{"formula": "SnF₃ (100) on a tetragonal BaTiO₃ (100) substrate", "xc": "r2SCAN+rVV10", "interface separation energy [J m⁻²]": 0.975, "shortest nearest-neighbour distance across the interface [Å]": 1.96, "interface dipole Δ [eV]": 1.81}
{"formula": "LiF (100)/Li₂O (111) stack", "xc": "r2SCAN+rVV10 with HSE06 band edges", "valence band offset of LiF with respect to Li₂O [eV]": -4.07, "conduction band offset of LiF with respect to Li₂O [eV]": 1.11}
{"formula": "I4/mmm In(101) on Fm-3m CaF2(111)", "xc": "r2SCAN+rVV10", "shortest nearest-neighbour distance across the interface [Å]": 2.88, "interface dipole Δ [eV]": 0.409}
{"formula": "Pm-3m RuAl(110) on Fm-3m KI(100)", "xc": "r2SCAN+rVV10", "shortest nearest-neighbour distance across the interface [Å]": 2.90, "interface dipole Δ [eV]": 2.15}
{"formula": "Fm-3m Pt(100) on P42/nmc HgI2(001)", "xc": "r2SCAN+rVV10 with HSE06 band edges", "remark": "this method failed a lab check: a barrier's change between two metals on one substrate", "Schottky barrier Φn [eV]": 0.0232, "Schottky barrier Φp [eV]": 1.75}
{"formula": "V(110) on ZrO2(111) (baddeleyite structure)", "xc": "r2SCAN+rVV10", "remark": "this method failed a lab check: a work of adhesion's change between two substrates", "work of interfacial separation per unit area [J m⁻²]": 2.49, "adhesion work (no more than twice the surface energy of the metal) [J m⁻²]": 2.49, "θc [°]": 98.6}
{"formula": "Ru contact to InGaP₂ (110)", "xc": "r2SCAN with HSE06 band edges", "remark": "this method failed a lab check: a barrier's change between two contacts on one III–V crystal; this method failed a lab check: a barrier's change between two nitrides or other such compounds on Si or Ge", "Schottky barrier Φn [eV]": 0.508, "Schottky barrier Φp [eV]": 1.23}
{"formula": "ZrN (100) on a NiB (010) substrate, lattice match 4", "xc": "r2SCAN+rVV10", "interface separation energy [J m⁻²]": 2.62, "shortest nearest-neighbour distance across the interface [Å]": 2.56, "contact potential difference Φ(ZrN) − Φ(NiB) [eV]": -3.05}